1. monoclinic HfO2, Mg_{Hf}-W_{Hf} complex, charge +1, spin 1/2, about C1 symmetry, nucleus: Mg with 7 O at 2.01 to 2.41 Å, part of the defect, 2.16 Å from the atom with the most spin: HSE06 (remark: this charge is never the stable one; the isotropic part lacks core polarization) isotropic ²⁵Mg hyperfine coupling a 2.17 MHz, axial ²⁵Mg hyperfine coupling b (A∥ = a + 2b) -0.26 MHz